According to r2SCAN, a pair made of a Mg atom occupying a Hf lattice site and a N atom occupying an O lattice site in hafnium zirconate (HfZrO₄) in Pc, monoclinic (polar orthorhombic phase, Hf and Zr in alternate (001) planes, charge +3, on the O site with 2 Hf at 2.04 to 2.13 Å and 1 Zr at 2.17 Å, atom: N with 2 O at 1.27 to 1.28 Å, 1 Hf at 2.37 Å and 1 Mg at 2.44 Å, part of the defect) has a ground-state partial charge on nitrogen from Bader analysis of 0.44 e. According to transition-state theory on ωB97M-V//r²SCAN+rVV10, the reaction OH* + imidazole → N2C3H3* + H2O on a-HfO₂ (6.7 OH/nm²) (cell footprint 1.19 nm², gas pressure set to 10 Pa) (remark: r2SCAN+rVV10 missed its lab check on sticking probabilities; an upper limit; one patch of a glass that a learned potential made; other bonds change too; the product can fall back, so it assumes a further step that takes 1 s; with estimated vibrations) has a lg(r_net / s⁻¹) per site, competing pathways excluded, T = 150 °C of -5.9, a lg(r_net / s⁻¹) per site, competing pathways excluded, T = 250 °C of -1.5, a lg(r_net / s⁻¹) per site, competing pathways excluded, T = 350 °C of 0.4 and a lg(r_net / s⁻¹) per site, competing pathways excluded, T = 450 °C of 0.9. According to r²SCAN+rVV10 on rev-vdW-DF2 geometries, an ordered monolayer of the phosphonic acid C4H11O3P (R-PO(OH)2 → RPO3H* + H*, R = butyl, H* on a surface anion) on clean monoclinic ZrO₂(1̄11) (remark: not checked against measurements; a small difference, which magnifies errors; at one density or more, a proton has passed between the heads, so the equation gives their average form; at one density or more, protons moved, so the layer isn't quite the equation's product) has a differential reaction energy per molecule from 2.25 to 4.51 molecules/nm² (negative = favorable) of -2.1 eV. According to rev-vdW-DF2, CN adsorbed on the Si-terminated Mo₃Si(110) surface (remark: this method missed its lab check) has a formation energy referenced to gas-phase CH₄, NH₃ and H₂ of 2.50 eV. At the B3LYP-D4/C-PCM level, the aqueous cleavage of the Si-Ge bond of Si(OSiH3)(GeH3)2-GeH3 (a cluster model of SiGe under its native oxide) by F⁻ (1 M etchant, 3 more waters treated explicitly, associative channel) (remark: this method missed its lab check; ωB97M-V's barriers for Ge and SiGe are far above those from measured etch rates) shows a ΔG at 25 °C from the lower to the upper of the two points defining the ωB97M-V barrier of 77.5 kJ mol⁻¹. At the r²SCAN+rVV10 on rescaled r²SCAN geometries level, Br bound to a monovacancy in ruthenium metal (Ru) in P6₃/mmc, hexagonal (Br coordinated by 12 Ru, vacancy formation energy included, Br from HBr releasing H₂) (remark: not checked against measurements) shows an energy of solution ΔE_sol (ZPE not included) of 4.45 eV and a zero-point-corrected dissolution energy (zero-point term from r²SCAN) of 4.44 eV. At the scalar-relativistic r²SCAN level, an isolated neutral V–Se atom pair (lowest-energy electronic state found) shows a gap from the lowest to the next electron configuration found with the atoms 1.2 Å apart of 0.28 eV, a gap from the lowest to the next electron configuration found with the atoms 1.3 Å apart of 0.19 eV, a gap from the lowest to the next electron configuration found with the atoms 1.4 Å apart of 0.55 eV, a gap from the lowest to the next electron configuration found with the atoms 1.5 Å apart of 0.53 eV, a gap from the lowest to the next electron configuration found with the atoms 1.6 Å apart of 0.28 eV and a gap from the lowest to the next electron configuration found with the atoms 1.8 Å apart of 0.44 eV. At the ωB97M-V//ωB97X-D3(BJ) level, the gas-phase DEA channel GaF₃(C₂H₄) + e⁻ → GaF₃⁻ + C₂H₄ (remark: not checked against measurements) shows a thermochemical threshold at 0 K of -1.14 eV. According to r2SCAN, an In atom (bonded to 5 O at 2.06 to 2.53 Å) in a-In–Ga–Zn–O with cation ratio In:Ga:Zn = 1:2:1 (melt-quench model no. 2, without defects) (remark: such values missed their lab check, which had only other elements; a learned potential made the glass) has a QCC C_Q for In-115 of -213 MHz and an asymmetry parameter η of the electric field gradient tensor of 0.81. At the r2SCAN level, the hcp Ru(0001) / L12 Al3Sc(111) junction (stacking from bottom to top, 13:3 coincidence cell, strain ≤ 1.3%, close-packed rows rotated by 16° from one crystal to the next) (remark: an idealized interface) shows an interlayer spacing between the lower Ru and the upper Al₃Sc of 2.20 angstrom, a shortest Ru-Al distance between the lower Ru and the upper Al₃Sc of 2.43 angstrom and a shortest Ru-Sc distance between the lower Ru and the upper Al₃Sc of 2.47 angstrom. According to RPBE on r²SCAN+rVV10 geometries, Ta single atom on defective free-standing 1H-WSe₂ monolayer with one missing W atom (remark: the same calculation in r2SCAN+rVV10 missed its lab check) has a binding energy at the most stable site, relative to the free atom (positive = bound) of 13.11 eV and a ΔE_min (ref. adatom on pristine sheet) of -11.92 eV. At the ωB97M-V//r²SCAN+rVV10 level, the reaction SiMe2(NMe2)2 → SiC6H18N2(H)* (in which the surface's O-H bond parts, with what it took from the surface in brackets; SiMe2(NMe2)2 = bis(dimethylamino)dimethylsilane) on amorphous Ta2O5 with 4.7 OH per nm² (1.27 nm² cell) (remark: not checked against measurements; one patch of a glass that a learned potential made; the slab has a lower form) shows a ΔE, separated reactants → adsorbed products of -1.63 eV. According to HSE06 at r²SCAN's lattice, a pair made of a C atom occupying an O lattice site and a C atom occupying an O lattice site in β-gallia in C2/m, monoclinic (charge +2, at a 3-fold site of O, C1 symmetry, local vibrational mode: the only one, mainly a stretch of C-C) (remark: its lab check passed, but had no case like this) has a harm. freq. of 1981 cm⁻¹. According to rev-vdW-DF2 on r²SCAN+rVV10 geometries, one V atom on free-standing graphene with a Stone-Wales defect (remark: not checked against measurements; assumes that the spin changes freely) has a penetration barrier through the sheet from the landing site of 2.70 eV. According to LDA on r²SCAN geometries, the intrinsic-type stacking fault on the (111) plane of gallium(III) phosphide (GaP) in F4̄3m, cubic (ε_zz = −3% (z ∥ plane normal), enthalpy at the corresponding fixed σ_zz) has an electron potential energy discontinuity at the fault, positive if higher on the cation-face side of -0.023 eV. At the transition-state theory on r²SCAN+rVV10 level, the reaction O-H* + SiMe3(NMe2) → O-SiMe3* + HNMe2 (SiMe3(NMe2) = (dimethylamino)trimethylsilane) on a-InGaZnO₄ (6.9 OH/nm²) (cell footprint 1.16 nm², gas pressure set to 10 Pa) (remark: not checked against measurements; one patch of a glass that a learned potential made; the slab has a lower form) shows an E_a,des of the gaseous product at 250 °C (Arrhenius) of 0.46 eV, a log10(A_des / s⁻¹) for the gaseous product at 250 °C of 15.9 and a common logarithm of k_des in s⁻¹ for the volatile product at 250 °C of 11.4.